DFT results

formula	case	method	remark	IR band intensity per simulation cell (electric field along the surface normal) [km/mol]
Si(110) with adsorbed H covering the rest of the surface	band of the Si-Cl stretch of Cl bonded to Si (mixed with the motion of the slab's own bonds; one mode per cell) at the reacting site before the step Cl* + H* → HCl(g) (at two bonded surface atoms (Si-Cl and Ge-H)), A_cell = 1.3 nm²	DFT-PBEsol	not checked against measurements	13